First-principles data

According to SCAN, AlFe2Si (space group P4/mmm, No. 123) ((100) in-plane biaxial strain of -2.4%) has a volume of 10.3 Å³ per atom.

According to DFT-PBEsol, Ti2N2O (space group I4/mmm, No. 139) has a volume of 13.9 Å³ per atom.

At the DFT-r2SCAN level, Sn5SiN8 (space group Pm, No. 6) shows an energy of formation of 0.04 eV per atom.

According to DFT-HSE06, Zn2STe (space group R3m) has a calculated smallest direct gap of 1.244 eV.